We ran HISS on MgCd₂Hg₂Te₅ (space group I-4m2, tetragonal) and found that its calculated band gap is 1.35 eV.

When Mg2PbSnTe4 (space group Pmm2) is calculated with GGA-PBEsol (remark: doubtful), the mean electronic dielectric constant ε_∞ is 19.45 and the mean long-wavelength refractive index is 4.410.

When SrPd2SiAs (space group I4mm) is calculated with MS1, the formation enthalpy is -0.78 eV/atom.

When LiTaOsSi (space group F-43m, cubic) is calculated with GGA-PBEsol, the atomic volume is 13.7 Å3/atom.

When CaB2O4 (space group Cccm) is calculated with HISS+SOC, the calculated min. direct gap is 8.374 eV.

When Sc3Ru2Ga (space group P4/mmm) is calculated with HISS, the DOS near E_F (about ±0.2 eV) is 0.349 states/eV per atom.

We ran GGA-PBEsol on LuInN₂ (space group I4₁/amd, tetragonal) and found that its second-order elastic constant C33 is 319.7 GPa, its second-order elastic constant C44 is 124.0 GPa, its VRH Poisson's ratio is 0.248, its isotropic aggregate V_P is 5.643 km s⁻¹, its transverse elastic wave velocity in the polycrystal is 3.268 km s⁻¹ and its θ_D from elastic constants is 459.9 K.

When ScNb3Zr2 (space group P-62m) (on the lattice of ScHf3Zr2) is calculated with PBEsol+DMFT, the highest long-lived on-site d-electron moment in the paramagnetic (PM) phase is 0.228 μ_B, the largest unscreened (instantaneous) d-shell local moment is 1.820 μ_B and the quasiparticle mass enhancement is 1.121.

When ordered Mg₀.₅Hg₀.₅S (space group R3m, rhombohedral) is calculated with PET-OMAD-S (machine-learned potential), the minimum optical phonon frequency ω_min at the Γ point (imaginary modes negative) is 42.77 1/cm, the Tr(κ_L)/3 at 300 K is 2.759 W/mK, the basal-plane (⊥ c) lattice thermal conductivity at T = 300 K is 3.456 W/mK, the phonon thermal conductivity along the c-axis at 300 K is 1.365 W/mK and the Tr(κ_L)/3 at 300 K with zero isotopic mass variance is 2.793 W/mK.

When ScGaZnO₄ (space group R3m, rhombohedral) ((0001) biaxial strain, ε = +1.5%) is calculated with GGA-PBEsol, the calculated min. direct gap is 2.427 eV.

We ran optPBE-vdW on Sc2Ir (space group I4/mmm) and found that its formation enthalpy is -0.71 eV/atom.

When CdSe (space group R3m, rhombohedral) is calculated with PBEsol0, the calculated min. direct gap is 2.018 eV. As measured, CdSe (P63mc) has a band gap of 1.74 eV (300 K).